{"compound": "Cs₃Fe₂F₉", "space_group": "P6₃/mmc", "method": "r²SCAN+U", "E_f [eV/atom]": -2.89}
{"compound": "Ni₃Cu₂Zn₃", "space_group": "Immm", "method": "r2SCAN", "E_f [eV/atom]": -0.16}
{"compound": "BaLaRh₂N₂", "space_group": "P-4m2", "method": "r2SCAN", "E_f [eV/atom]": -0.84}
{"compound": "Sr₂ScInS₅", "space_group": "Cmc2₁", "method": "r2SCAN", "E_f [eV/atom]": -1.93}
{"compound": "Sn2GeTe3", "space_group": "Immm", "method": "r²SCAN+rVV10", "E_f [eV/atom]": -0.18}
{"compound": "Sr₂MnRh₄Sn₃", "space_group": "P-4m2", "method": "r2SCAN", "E_f [eV/atom]": -0.63}
{"compound": "Zr4PtAg", "space_group": "P4/mmm", "method": "r2SCAN", "E_f [eV/atom]": -0.43}
{"compound": "Y₂MnCoSi₂C", "space_group": "Cm", "method": "r2SCAN", "E_f [eV/atom]": -0.66}
{"compound": "CaInUCl₆", "space_group": "P-31c", "method": "r²SCAN+U", "E_f [eV/atom]": -2.10}
{"compound": "C₁₁H₈Cl₃HgN₃O", "space_group": "P-1", "method": "r²SCAN+rVV10", "E_f [eV/atom]": -0.17}
{"compound": "BaAl₂Ge₂", "space_group": "Pnma", "method": "r2SCAN", "E_f [eV/atom]": -0.49}
{"compound": "LaScS₃", "space_group": "Pnma", "method": "r2SCAN", "E_f [eV/atom]": -2.36}
{"compound": "SrCrN3", "space_group": "Cmcm", "method": "r2SCAN", "E_f [eV/atom]": -0.71}
{"compound": "CaB₂O₄", "space_group": "P6₃", "method": "r2SCAN", "E_f [eV/atom]": -2.90, "observed": "CaB2O4 (Pbcn): formation enthalpy -2077 kJ/mol, or -3.075 eV/atom (298 K)"}
{"compound": "Tl₃LaO₆", "space_group": "P2₁/m", "method": "r2SCAN", "E_f [eV/atom]": -1.49}
{"compound": "Sr₂Ir₂Ga₂B", "space_group": "C2/m", "method": "r2SCAN", "E_f [eV/atom]": -0.67}